Computed values

- Ce-Ni compound CeNi [Cmcm]: HSEsol+SOC N(E) within ~0.2 eV of EF 0.656 states/eV per atom, mean Fermi velocity ⟨vF⟩ 2.774 10⁵ m/s
- Fe2CoNi [P4/mmm], on the lattice of Fe2NiPt: DFT (PBEsol) N(E) within ~0.2 eV of EF 1.100 states/eV per atom, mean Fermi velocity ⟨vF⟩ 3.202 10⁵ m/s, spin polarisation near the Fermi level -67.89 %, isotropic shear modulus μ (Hill approximation) 48.85 GPa, VRH-averaged elastic modulus E 128.1 GPa, stiffness matrix element C11 141.5 GPa